Computed values

[PBEsol (partly with r²SCAN force constants) + T-matrix] zinc-blende BP in F-43m, Cr on B's site, neutral, 3 unpaired electrons (remark: not checked against measurements; leaves out scattering by the defect's spin or reorientation; rough, as its electronic state depends on the k-points; sensitive to a small gap between the defect's levels): phonon frequency at the scattering resonance = 2.0 THz
[harmonic transition-state theory on RPBE//rev-vdW-DF2] surface reaction hfac(ads) + CH3OH(ads) → Hhfac(ads) + CH3O(ads) on Rh(111), Hhfac: hexafluoroacetylacetone (enol), hfac: hexafluoroacetylacetonate (remark: a lower minimum lies just before the saddle; no saddle was found on the path): log10 of the forward rate constant in s⁻¹ at 200 °C, per site at unit coverages = 8.9, log10 of the forward rate constant in s⁻¹ at 300 °C, per site at unit coverages = 9.5, log10 of the forward rate constant in s⁻¹ at 400 °C, per site at unit coverages = 9.9
[RPBE ΔSCF on r²SCAN+rVV10 geometries] bare Mo(110), surface Mo atom (bonded to 10 Mo, and to S of the adsorbate; level with the adsorbate-free surface's top heavy atom) beside intact adsorbed thiophene, coverage 0.89 per nm² (remark: its lab check passed, but had no case like this; at best metastable, as a reacted form is lower): Mo 3d5/2 BE (vs. EF, one-point calibration to experiment) = 227.71 eV, Mo 3d5/2 BE shift from the substrate signal = -0.18 eV
[r²SCAN] superlattice extrinsic stacking fault on (1 1 1) with displacement vector 1/3[-1 -1 2] on each of two planes in L12 Al3Li: largest interstitial void radius (void center to nearest nucleus) = 2.00 angstrom
[ωB97M-V//ωB97X-D3(BJ)] the gas-phase dissociative ionization e⁻ + SeHMe → SeMe⁺ + H + 2 e⁻ (remark: not checked against measurements): thermochemical threshold at 0 K = 11.97 eV
[r²SCAN-D4//rev-vdW-DF2] the sublimation Ga2Br6(s) → Ga2Br6(g), molecular crystal, space group P21/c, 2 formula units per primitive cell (remark: the same calculation in rev-vdW-DF2 missed its lab check on differences between like compounds): sublimation energy at 0 K without ZPE = 89.7 kJ mol⁻¹, ΔH_subl at T = 298 K = 84.8 kJ mol⁻¹, static sublimation energy (D4 dispersion term only) = 57.4 kJ mol⁻¹
[r²SCAN + Landauer transport] Cl segregated at the fcc Cu Σ5 (310)[001] symmetric tilt GB, on Cu sites, solute coverage 1.24 atoms/nm² (remark: this method missed its lab check on pure metals' clean boundaries): solute contribution to the specific grain boundary resistance = 0.165 fΩ m², RA = 0.318 fΩ m², ⟨R⟩, average electron reflection probability = 26.7 %, area-normalised Landauer conductance, G/A = 0.8394 ×10¹⁵ S/m²
[LAK on r²SCAN geometries] amorphous In-Zn oxide (In:Zn = 5:1), In atom (bonded to 4 O at 2.07 to 2.13 Å), defect-free, quenched sample 2 (remark: such values missed their lab check, which had only other elements; a learned potential made the glass): C_Q(¹¹⁵In) = 132 MHz
[a collision-limit estimate on PBE0-D3(BJ)] gas-phase reaction Rh(CO)4 → Rh(CO)3 + CO (remark: not checked against measurements): maximum possible log10 k∞ at 200 °C, k∞ in s⁻¹ = 7.0, maximum possible log10 k∞ at 300 °C, k∞ in s⁻¹ = 9.0, maximum possible log10 k∞ at 400 °C, k∞ in s⁻¹ = 10.4
[PBE0-D3(BJ)//ωB97X-D3(BJ)] gas-phase dissociative electron attachment e⁻ + AlH3(NHMe2) → AlH3⁻ + HNMe2 (remark: not checked against measurements): thermochemical threshold at 0 K = 0.88 eV
[HSE06-D3(BJ)//r²SCAN+rVV10 with a CCSD(T) cluster correction] otherwise H-covered Si(001)-2×1, reaction AsH2* + H* → AsH* + H2(g) (elimination from an adsorbed fragment; the group's H leaves with the other site's H, and its As atom bonds to that site) at the two atoms of one dimer (Si-AsH2 and Si-H), 2.36 nm² cell (remark: not checked against measurements; a structure isn't fully relaxed): forward reaction barrier, Ea,fwd = 2.61 eV, reverse activation energy from the adsorbed products = 1.67 eV
[HSE06-D3(BJ)//r²SCAN+rVV10] Si(001)-(2×1) with all other surface sites capped by H, reaction AsH3(g) → AsH2* + H* (dissociative adsorption; AsH2 goes to the Si atom and H to the Ge atom) at the two atoms of one dimer (bare Si and bare Ge), surface cell area 2.36 nm² (remark: not checked against measurements): E_ads before reaction (negative = bound) = -1.07 eV, ΔE_rxn from the separated reactants to the product = -2.36 eV
[TASK] a Si vacancy near the interface of pseudomorphic Si0.75Ge0.25 on Si(001), 3.4 Å into the Si0.75Ge0.25 from interface 1, at a site bonded to 4 Si (remark: one site in one model; shallow levels aren't counted; a nearby site is lower; a lower state of another sort isn't counted): q(EF = E_VBM), Si0.75Ge0.25 = 0.00 e, thermodynamically stable charge state at EF = E_CBM in Si0.75Ge0.25 = -2 e
[GGA-PBEsol] La–Ce co-doped polar o-phase HfO2 (Pca2_1) with La on 6.25% and Ce on 3.12% of cation sites, compensated by vacancies on 1.56% of O sites, stress-free, one SQS (Hf29La2CeO63), homogeneous switching, polar layers become spacers and spacers become polar (remark: the same calculation in r2SCAN+rVV10 missed its lab check; another path to the same state is lower; real films switch at far lower fields): intrinsic Ec from the steepest slope of the path (forward) = 14.0 MV/cm, intrinsic coercive field for backward switching, from the steepest slope of the energy path = 11.6 MV/cm
[HSE06 on r²SCAN+rVV10 geometries] Ca-Mo co-doped m-HfO2 (P21/c), 6.25 cat% Ca and 6.25 cat% Mo, fully relaxed Hf28Ca2Mo2O64 supercell, one special quasi-random structure (remark: not checked against measurements): total energy relative to the ferroelectric orthorhombic phase (Pca21) = -52.3 meV per formula unit
[HSE06 on r²SCAN geometries] amorphous InGaZnO4 of low density (4.75 g/cm³), O atom (bonded to 1 In and 2 Ga; 3.90 Å from the defect) at an O vacancy (charge +2; the missing O was bonded to 1 In and 1 Ga; nearest metals In at 2.4 Å, Ga at 2.5 Å, In at 3.0 Å, Ga at 3.3 Å and Zn at 3.3 Å) (remark: such values missed their lab check; a learned potential made the glass; includes a lasting rearrangement of the glass): NQCC C_Q for ¹⁷O = 5.66 MHz
[GGA-PBEsol] amorphous phase of ZrSi2, generated by melt quenching (remark: a learned potential made the glass): density = 4.83 g/cm3, volume change from the Cmcm crystal with as many atoms (uncertain by 0.5 points or more) = 3.5 %
[B2GP-PLYP-D3(BJ)//ωB97X-D3(BJ)] gas-phase dissociative electron attachment e⁻ + GaMe2(iBu) → GaMe(iBu)⁻ + CH3 (remark: not checked against measurements): thermochemical threshold at 0 K = 2.15 eV
[scalar-relativistic LDA] single gas-phase pair of neutral Ca and Br atoms, lowest state found, E(AB) − E(A) − E(B) (remark: not checked against measurements): interaction energy at a separation of 2 Å = -1.875 eV, interaction energy at a separation of 2.2 Å = -3.653 eV
[HISS] interstitial O2 in amorphous In-Zn-O (In:Zn = 1:2), at a site beside a void where it rests at charge 0 as a triplet O2 molecule, with O bonded to In at 2.52 Å, In at 2.55 Å, and O bonded to Zn at 2.49 Å (remark: a learned potential made the glass; not checked against measurements, and a related check on crystals missed; one site in one model): (0/−1) CTL below the CBM = 1.30 eV
[r²SCAN molecular dynamics] cubic Ge in Fd-3m, no. 227, recoil event initiated on the germanium sublattice, [-1 -0.48 0.9] recoil in a 144-atom cell at 0 K, 4-fold Ge coordination, launched 16° from the vector to a bonded neighbour, initial line of flight passing 0.7 Å from the Ge atom 2.4 Å ahead (remark: not checked against measurements; from the kinematics of one head-on collision with a free atom): minimum hydrogen ion kinetic energy to reach the recoil threshold for any stable defect = 231 eV, minimum helium ion kinetic energy to reach the recoil threshold for any stable defect = 63.1 eV, minimum boron ion kinetic energy to reach the recoil threshold for any stable defect = 27.7 eV, minimum fluorine ion kinetic energy to reach the recoil threshold for any stable defect = 19.0 eV, minimum argon ion kinetic energy to reach the recoil threshold for any stable defect = 13.7 eV, minimum arsenic ion kinetic energy to reach the recoil threshold for any stable defect = 12.5 eV
[HSE06-D3(BJ)//r²SCAN+rVV10] H-covered 4H-SiC(000-1) with bilayer steps, apart from the reacting sites, reaction GeH4(g) → GeH3* + H* (dissociative adsorption; GeH3 goes to the C atom and H to the Si atom) at an atom of a step's edge and the lower terrace's nearest (bare Si and bare C), surface cell area 2.62 nm² (remark: not checked against measurements): E_ads before reaction (negative = bound) = -0.38 eV, ΔE_rxn from the separated reactants to the product = -3.09 eV, best-site reaction energy, separated reactants to product (best of the sites found) = -3.95 eV
[HSE] c-In2O3, H-N pair (H_i–N_O), charge +1, spin 1/2, about C1 symmetry, nucleus: O with 4 In at 2.15 to 2.23 Å, 2.82 Å from the atom with the most spin (remark: this charge is never the stable one): isotropic ¹⁷O HFCC = -12.7 MHz, A_dip(¹⁷O) (A∥ = A_iso + 2A_dip) = -7.59 MHz, ¹⁷O NQCC = 1.04 MHz, EFG asymmetry parameter η = 0.34, ∫(ρ↑ − ρ↓) dV over the atom's Voronoi cell = 0.042 electrons, Ns↑ − Ns↓ in the atom's PAW sphere = 0.002 electrons
[RPBE//rev-vdW-DF2] atomic Co adlayer on Si-terminated CoSi2(111), 1.12 nm² surface supercell (remark: not checked against measurements; the surface itself rearranges; at best metastable in rev-vdW-DF2; lies above a mixture of thinner and denser layers in rev-vdW-DF2): integral formation energy per adsorbate at 21.5 nm⁻², Co(s) reference = 0.26 eV